Calculated properties

| compound | case | method | remark | result |
|---|---|---|---|---|
| amorphous In-Zn-O with In:Zn = 5:1 | In atom (bonded to 6 O; 3.88 Å from the defect) at interstitial H (charge +1; as a hydroxyl; nearest metals In at 2.6 Å, In at 2.8 Å, In at 2.9 Å, In at 2.9 Å and In at 3.1 Å) | HSE06 on r²SCAN geometries | such values missed their lab check, which had only other elements; a learned potential made the glass | indium-115 quadrupolar coupling C_Q 118 MHz |
| amorphous In-Ga-Zn oxide (In:Ga:Zn = 4:2:3) | In atom (bonded to 5 O; 3.97 Å from the defect) at an O vacancy holding two H (charge 0; as two H on metals; the missing O was bonded to 1 In, 1 Ga and 2 Zn; nearest metals Ga at 1.6 Å, Zn at 1.9 Å, In at 2.5 Å, Zn at 2.7 Å and Zn at 3.4 Å) | r2SCAN | such values missed their lab check, which had only other elements; a learned potential made the glass | indium-115 quadrupolar coupling C_Q -201 MHz; quadrupolar asymmetry 0.79 |
| amorphous indium gallium zinc oxide with an atomic ratio of In:Ga:Zn = 2:3:1 | In atom (bonded to 5 O; 3.22 Å from the defect) at interstitial H (charge +1; as a hydroxyl; nearest metals Ga at 2.3 Å, Zn at 2.5 Å, In at 2.6 Å, Ga at 3.0 Å and In at 3.2 Å) | r2SCAN | such values missed their lab check, which had only other elements; a learned potential made the glass; the sign means little, as η is near 1 | indium-115 quadrupolar coupling C_Q -128 MHz; quadrupolar asymmetry 0.91 |
| amorphous In-Zn-O with In:Zn = 1:2 | In atom (bonded to 6 O at 2.06 to 2.36 Å), no defects, quench #5 | LAK on r²SCAN geometries | such values missed their lab check, which had only other elements; a learned potential made the glass; the sign means little, as η is near 1 | indium-115 quadrupolar coupling C_Q 163 MHz |
| amorphous indium gallium zinc oxide with an atomic ratio of In:Ga:Zn = 5:1:6 | In atom (bonded to 6 O; 3.94 Å from the defect) at an O vacancy holding one H (charge -1; as H on metal; the missing O was bonded to 4 Zn; nearest metals Zn at 1.8 Å, Zn at 1.9 Å, Zn at 2.1 Å, Zn at 2.1 Å and Ga at 3.5 Å) | r2SCAN | such values missed their lab check, which had only other elements; a learned potential made the glass; it may ionize in a larger cell; metals trap two of the electrons, and in HSE06 such forms are almost never as stable as charge +1 | indium-115 quadrupolar coupling C_Q 145 MHz; quadrupolar asymmetry 0.54 |
| amorphous In-Ga oxide (In:Ga = 1:5) | In atom (bonded to 4 O; 2.86 Å from the defect) at an O vacancy (charge +2; the missing O was bonded to 1 In and 2 Ga; nearest metals Ga at 2.2 Å, Ga at 2.4 Å, Ga at 2.8 Å, Ga at 2.8 Å and In at 2.9 Å) | r2SCAN | such values missed their lab check, which had only other elements; a learned potential made the glass | indium-115 quadrupolar coupling C_Q -371 MHz; quadrupolar asymmetry 0.89 |
| amorphous indium gallium zinc oxide with an atomic ratio of In:Ga:Zn = 4:1:1 | In atom (with a share of the trapped electrons; neighbours O at 2.08, 2.18 and 2.32 Å; H at 2.19 Å; nearest metal In at 2.90 Å; 1.64 Å from the defect) at an O vacancy holding one H (charge -1; as H on metal; the missing O was bonded to 4 In; nearest metals In at 1.6 Å, In at 2.0 Å, In at 2.3 Å, In at 2.7 Å and In at 3.8 Å) | r2SCAN | such values missed their lab check, which had only other elements; a learned potential made the glass; it may ionize in a larger cell; metals trap two of the electrons, and in HSE06 such forms are almost never as stable as charge +1 | indium-115 quadrupolar coupling C_Q -265 MHz; quadrupolar asymmetry 0.62 |
| amorphous indium gallium zinc oxide with an atomic ratio of In:Ga:Zn = 1:2:1 | In atom (bonded to 5 O; 3.88 Å from the defect) at an O vacancy (charge 0; the missing O was bonded to 2 Ga and 1 Zn; nearest metals Zn at 1.6 Å, Ga at 1.7 Å, Ga at 2.3 Å, Ga at 2.8 Å and Zn at 3.7 Å) | LAK on r²SCAN geometries | such values missed their lab check, which had only other elements; a learned potential made the glass | indium-115 quadrupolar coupling C_Q 152 MHz |
| amorphous-phase In$_2$O$_3$ | In atom (bonded to 6 O; 3.82 Å from the defect) at interstitial H (charge +1; as a hydroxyl; nearest metals In at 2.7 Å, In at 2.7 Å, In at 2.7 Å, In at 3.2 Å and In at 3.8 Å) | LAK on r²SCAN geometries | such values missed their lab check, which had only other elements; a learned potential made the glass; the structure isn't a minimum in HSE06 | indium-115 quadrupolar coupling C_Q -151 MHz |
| amorphous In-Zn oxide (In:Zn = 1:5) | In atom (bonded to 5 O at 2.06 to 2.37 Å), defect-free, quenched sample 4 | LAK on r²SCAN geometries | such values missed their lab check, which had only other elements; a learned potential made the glass | indium-115 quadrupolar coupling C_Q -255 MHz |
| amorphous In-Zn-O with In:Zn = 1:1 | In atom (bonded to 6 O at 2.10 to 2.39 Å), no defects, quench #6 | r²SCAN with semicore states | such values missed their lab check, which had only other elements; a learned potential made the glass; the sign means little, as η is near 1 | indium-115 quadrupolar coupling C_Q 186 MHz |
| amorphous In-Ga oxide (In:Ga = 2:1) | In atom (bonded to 5 O; 3.53 Å from the defect) at an O vacancy (charge +2; the missing O was bonded to 1 In and 2 Ga; nearest metals Ga at 2.1 Å, Ga at 2.2 Å, In at 2.3 Å, Ga at 3.2 Å and In at 3.5 Å) | LAK on r²SCAN geometries | such values missed their lab check, which had only other elements; a learned potential made the glass | indium-115 quadrupolar coupling C_Q 300 MHz |
| amorphous In-Ga oxide (In:Ga = 1:2) | In atom (bonded to 5 O; to 6 O without the defect; 3.05 Å from the defect) at interstitial H (charge +1; as a hydroxyl; nearest metals Ga at 2.4 Å, Ga at 2.5 Å, In at 3.0 Å, Ga at 3.2 Å and Ga at 3.3 Å) | HSE06 on r²SCAN geometries | such values missed their lab check, which had only other elements; a learned potential made the glass; includes a lasting rearrangement of the glass | indium-115 quadrupolar coupling C_Q 263 MHz |
| amorphous indium gallium zinc oxide with an atomic ratio of In:Ga:Zn = 1:4:1 | In atom (bonded to 5 O; 3.93 Å from the defect) at an O vacancy (charge +2; the missing O was bonded to 3 Ga; nearest metals Ga at 2.4 Å, Ga at 2.7 Å, Ga at 2.9 Å, Ga at 3.3 Å and Ga at 3.5 Å) | LAK on r²SCAN geometries | such values missed their lab check, which had only other elements; a learned potential made the glass | indium-115 quadrupolar coupling C_Q 111 MHz |
| amorphous In-Zn oxide (In:Zn = 2:1) | In atom (bonded to 5 O at 2.07 to 2.18 Å), defect-free, quenched sample 3 | LAK on r²SCAN geometries | such values missed their lab check, which had only other elements; a learned potential made the glass; the sign means little, as η is near 1 | indium-115 quadrupolar coupling C_Q 232 MHz |
| amorphous In-Ga oxide (In:Ga = 1:1) | In atom (with a share of the trapped electrons; neighbours O at 2.05, 2.23, 2.31 and 2.41 Å; nearest metal In at 2.70 Å; 3.71 Å from the defect) at interstitial H (charge -1; as a hydroxyl; nearest metals Ga at 2.3 Å, Ga at 2.6 Å, In at 2.6 Å, In at 2.9 Å and Ga at 3.1 Å) | r2SCAN | such values missed their lab check, which had only other elements; a learned potential made the glass; metals trap two of the electrons, and in HSE06 such forms are almost never as stable as charge +1; includes a lasting rearrangement of the glass | indium-115 quadrupolar coupling C_Q -450 MHz; quadrupolar asymmetry 0.41 |
| amorphous indium gallium zinc oxide with an atomic ratio of In:Ga:Zn = 2:1:3 | In atom (bonded to 6 O; 3.21 Å from the defect) at an O vacancy holding two H (charge +2; as one H on metal and a hydroxyl; the missing O was bonded to 2 In and 2 Zn; nearest metals In at 2.1 Å, In at 2.2 Å, Zn at 2.6 Å, Zn at 3.1 Å and Zn at 3.2 Å) | LAK on r²SCAN geometries | such values missed their lab check, which had only other elements; a learned potential made the glass | indium-115 quadrupolar coupling C_Q 269 MHz |
| amorphous indium gallium zinc oxide with an atomic ratio of In:Ga:Zn = 5:1:3 | In atom (with a share of the trapped electrons; neighbours O at 2.14, 2.23, 2.23 and 2.32 Å; nearest metal In at 2.97 Å; 1.98 Å from the defect) at an O vacancy holding one H (charge -1; as H on metal; the missing O was bonded to 3 In and 1 Zn; nearest metals In at 1.6 Å, In at 2.0 Å, Zn at 2.1 Å, In at 2.7 Å and In at 3.4 Å) | LAK on r²SCAN geometries | such values missed their lab check, which had only other elements; a learned potential made the glass; it may ionize in a larger cell; metals trap two of the electrons, and in HSE06 such forms are almost never as stable as charge +1 | indium-115 quadrupolar coupling C_Q 279 MHz; quadrupolar asymmetry 0.39 |
| amorphous indium gallium zinc oxide with an atomic ratio of In:Ga:Zn = 3:2:1 | In atom (bonded to 4 O; to 5 O without the defect; 3.27 Å from the defect) at an O vacancy holding two H (charge +2; as one H on metal and a hydroxyl; the missing O was bonded to 2 In and 1 Ga; nearest metals In at 2.0 Å, In at 2.1 Å, Ga at 2.8 Å, Ga at 3.0 Å and Ga at 3.4 Å) | HSE06 on r²SCAN geometries | such values missed their lab check, which had only other elements; a learned potential made the glass | indium-115 quadrupolar coupling C_Q -318 MHz |
| amorphous indium gallium zinc oxide with an atomic ratio of In:Ga:Zn = 10:1:1 | In atom (bonded to 5 O; 2.55 Å from the defect) (the higher in coupling of 2 such) at interstitial H (charge +1; as a hydroxyl; nearest metals In at 2.5 Å, In at 2.6 Å, In at 2.6 Å, In at 2.7 Å and In at 3.2 Å) | r2SCAN | such values missed their lab check, which had only other elements; a learned potential made the glass; the sign means little, as η is near 1 | indium-115 quadrupolar coupling C_Q 141 MHz; quadrupolar asymmetry 0.97 |
| amorphous indium gallium zinc oxide with an atomic ratio of In:Ga:Zn = 2:1:2 | In atom (bonded to 5 O at 2.12 to 2.25 Å), no defects, quench #5 | r²SCAN with semicore states | such values missed their lab check, which had only other elements; a learned potential made the glass | indium-115 quadrupolar coupling C_Q -164 MHz |
| amorphous indium gallium zinc oxide with an atomic ratio of In:Ga:Zn = 2:1:1 | In atom (bonded to 5 O; 2.15 Å from the defect) at an O vacancy with one H 3.7 Å away (charge -1; as H on metal; the missing O was bonded to 1 In, 1 Ga and 1 Zn; the metals nearest to the vacant site are In at 2.2 Å, In at 2.6 Å, Ga at 3.3 Å, Zn at 3.6 Å and Ga at 3.8 Å) | HSE06 on r²SCAN geometries | such values missed their lab check, which had only other elements; a learned potential made the glass; it may ionize in a larger cell; metals trap two of the electrons, and in HSE06 such forms are almost never as stable as charge +1; includes a lasting rearrangement of the glass | indium-115 quadrupolar coupling C_Q 321 MHz |
| amorphous indium gallium zinc oxide with an atomic ratio of In:Ga:Zn = 3:1:1 | In atom (bonded to 4 O; to 6 O without the defect; 2.21 Å from the defect) at an O vacancy (charge 0; the missing O was bonded to 2 In, 1 Ga and 1 Zn; nearest metals Ga at 1.4 Å, In at 2.0 Å, In at 2.2 Å, Zn at 2.6 Å and Ga at 3.2 Å) | r2SCAN | such values missed their lab check, which had only other elements; a learned potential made the glass; it may ionize in a larger cell; the sign means little, as η is near 1 | indium-115 quadrupolar coupling C_Q 277 MHz; quadrupolar asymmetry 0.94 |
| amorphous In-Ga oxide (In:Ga = 3:1) | In atom (bonded to 5 O; 3.08 Å from the defect) at interstitial H (charge -1; as a hydroxyl; nearest metals In at 2.5 Å, Ga at 2.7 Å, In at 2.8 Å, In at 2.8 Å and In at 3.1 Å) | HSE06 on r²SCAN geometries | such values missed their lab check, which had only other elements; a learned potential made the glass; metals trap two of the electrons, and in HSE06 such forms are almost never as stable as charge +1; the sign means little, as η is near 1 | indium-115 quadrupolar coupling C_Q 181 MHz |